Simulation summary

When Ru substituting for Si in YSi2 [P6/mmm] (1 in 16) is calculated with HSE, the energy of substitution is -2.69 eV.

When a sheet of Bi2S2Te [R-3m] (2 layers) is calculated with r²SCAN+D3(BJ), the ionization potential (IP) is 6.37 eV.

When substitutional Al on the Cd site in cadmium cyanamide [R-3m, No. 166] (1 in 8) is calculated with HSE, the computed width of the largest electronic gap close to E_F is 2.721 eV and the computed highest occupied to lowest unoccupied eigenvalue gap is 0.000 eV.

When substitutional Bi on the Te site (site 4 of 4) in Ge₇S₂SeTe₄ [Cm, No. 8] (1 in 12) is calculated with vdW-DF2 (remark: doubtful: it includes the strain energy of another functional's geometry), the energy of substitution is 1.83 eV.

We ran PET-OMAD-S (machine-learned potential) on In5Te2SeS2 [R-3m] and found that its formation energy is -0.37 eV atom⁻¹.

We ran r²SCAN+rVV10 on neutral antisite Cs on the Sr sublattice in Cs₂Sr₂AsSb [P4mm, No. 99] (24-atom cell) and found that its total spin magnetic moment of the cell is 1 Bohr magnetons and its maximum local spin moment is 0.225 Bohr magnetons.

We ran r²SCAN on Ru₃Ga [P6₃/mmc, No. 194] (remark: doubtful: the cell is unstable against strain in DFT) and found that its C11 is 255.7 GPa, its C12 is 332.7 GPa, its C13 is 201.5 GPa, its C33 is 423.1 GPa and its C44 is 34.51 GPa.

We ran HSE06+D3(BJ) on Sn₃S₄Te₂ [C2/m, No. 12] and found that its average volume per atom is 25.4 Å^3/atom.

When Ca₉In₃N₂ [P-3m1, No. 164] is calculated with GGA-PBEsol, the density of electronic states g(E) within roughly 0.4 eV on either side of the Fermi level is 0.748 states/eV per atom.

When η-manganese(II) nitride(110) surface (5.9 Å film) is calculated with GGA-PBEsol (remark: not the ground state), the surface formation energy is 1.13 J m⁻².

We ran r²SCAN on Co₃Zn(110) surface [P4/mmm, No. 123] (5.3 Å film) (remark: doubtful) and found that its spin polarization around the Fermi energy is -66.55 %.

We ran WC on Mg₂YAu₂(100) surface [I4/mmm, No. 139] (6.1 Å film) (remark: doubtful: it includes the strain energy of another functional's geometry) and found that its surface formation energy is 1.21 J m⁻².

We ran HSE on In substituting for Sc in Sc2MnS4 [I41/amd] (1 in 8) (remark: not the ground state) and found that its computed width of the largest electronic gap close to E_F is 1.819 eV, its computed highest occupied to lowest unoccupied eigenvalue gap is 1.819 eV, its total spin magnetic moment of the cell is 20 Bohr magnetons and its maximum local spin moment is 4.380 Bohr magnetons.

When Ni₂Ge₃O₈(100) surface [C2/m, No. 12] (9.4 Å film) is calculated with r²SCAN+rVV10, the electron affinity χ is 3.74 eV.

We ran optPBE-vdW on MgVGaO₄ [Imma, No. 74] and found that its density of electronic states g(E) within roughly 0.4 eV on either side of the Fermi level is 0.356 states/eV per atom, its spin polarization around the Fermi energy is 95.35 % and its maximum local spin moment is 1.795 Bohr magnetons.

When substitutional Ag on the In site in HfPd₂In [P4/mmm, No. 123] (under +1.6% of biaxial strain in the (001) plane (on the ordered crystal's own axes), 25% Ag) is calculated with WC, the density of electronic states g(E) within roughly 0.4 eV on either side of the Fermi level is 0.585 states/eV per atom.